Tl2CeF6 (Immm) | DFT (r2SCAN) | bulk/shear modulus ratio 5.06 | longitudinal acoustic velocity 2.88 km s⁻¹ | shear-wave speed c_s 1.14 km s⁻¹ | Debye velocity 1.29 km s⁻¹ | T_Debye 145 K | amorphous limit of the lattice thermal conductivity 0.41 W/m·K
HfTiPdAg (P4mm) | DFT (r2SCAN) (remark: metallic, and in good metals electrons carry most of the heat) | bulk/shear modulus ratio 2.09 | longitudinal acoustic velocity 4.51 km s⁻¹ | shear-wave speed c_s 2.44 km s⁻¹ | Debye velocity 2.72 km s⁻¹ | T_Debye 312 K | amorphous limit of the lattice thermal conductivity 0.78 W/m·K
Sr2Ca2Bi2S (I4/mmm) | r2SCAN+rVV10 | bulk/shear modulus ratio 1.45 | longitudinal acoustic velocity 3.88 km s⁻¹ | shear-wave speed c_s 2.33 km s⁻¹ | Debye velocity 2.57 km s⁻¹ | T_Debye 238 K | amorphous limit of the lattice thermal conductivity 0.46 W/m·K
Ti6AuSn (Pm-3) | DFT (r2SCAN) (remark: metallic, and in good metals electrons carry most of the heat) | bulk/shear modulus ratio 1.71 | longitudinal acoustic velocity 5.60 km s⁻¹ | shear-wave speed c_s 3.21 km s⁻¹ | Debye velocity 3.57 km s⁻¹ | T_Debye 412 K | amorphous limit of the lattice thermal conductivity 1.0 W/m·K
CuAu2F12 (C2/c) | DFT (r2SCAN) | bulk/shear modulus ratio 2.38 | longitudinal acoustic velocity 3.02 km s⁻¹ | shear-wave speed c_s 1.57 km s⁻¹ | Debye velocity 1.76 km s⁻¹ | T_Debye 223 K | amorphous limit of the lattice thermal conductivity 0.63 W/m·K
RbTi2(PO4)3 (R-3c) | DFT (r2SCAN) | bulk/shear modulus ratio 2.05 | longitudinal acoustic velocity 8.02 km s⁻¹ | shear-wave speed c_s 4.37 km s⁻¹ | Debye velocity 4.87 km s⁻¹ | T_Debye 614 K | amorphous limit of the lattice thermal conductivity 1.7 W/m·K
V3Mn4Co (P4/mmm) | DFT (r2SCAN) (remark: metallic, and in good metals electrons carry most of the heat) | bulk/shear modulus ratio 1.27 | longitudinal acoustic velocity 5.77 km s⁻¹ | shear-wave speed c_s 3.57 km s⁻¹ | Debye velocity 3.94 km s⁻¹ | T_Debye 502 K | amorphous limit of the lattice thermal conductivity 1.3 W/m·K
NiV2O4(SeO3)2 (P-1) | r2SCAN+U | bulk/shear modulus ratio 1.38 | longitudinal acoustic velocity 5.56 km s⁻¹ | shear-wave speed c_s 3.38 km s⁻¹ | Debye velocity 3.73 km s⁻¹ | T_Debye 486 K | amorphous limit of the lattice thermal conductivity 1.3 W/m·K
ScAl3C3 (P6_3/mmc) | DFT (r2SCAN) | bulk/shear modulus ratio 1.18 | longitudinal acoustic velocity 10.7 km s⁻¹ | shear-wave speed c_s 6.74 km s⁻¹ | Debye velocity 7.41 km s⁻¹ | T_Debye 976 K | amorphous limit of the lattice thermal conductivity 2.6 W/m·K
Ni2FeSbO6 (R3) | r2SCAN+U | bulk/shear modulus ratio 2.14 | longitudinal acoustic velocity 7.22 km s⁻¹ | shear-wave speed c_s 3.87 km s⁻¹ | Debye velocity 4.33 km s⁻¹ | T_Debye 588 K | amorphous limit of the lattice thermal conductivity 1.7 W/m·K
Tl6SBr4 (P4/mnc) | r2SCAN+rVV10 | bulk/shear modulus ratio 1.76 | longitudinal acoustic velocity 2.16 km s⁻¹ | shear-wave speed c_s 1.23 km s⁻¹ | Debye velocity 1.37 km s⁻¹ | T_Debye 129 K | amorphous limit of the lattice thermal conductivity 0.26 W/m·K
CsRuInH6 (P312) | DFT (r2SCAN) | bulk/shear modulus ratio 4.29 | longitudinal acoustic velocity 3.40 km s⁻¹ | shear-wave speed c_s 1.44 km s⁻¹ | Debye velocity 1.62 km s⁻¹ | T_Debye 198 K | amorphous limit of the lattice thermal conductivity 0.59 W/m·K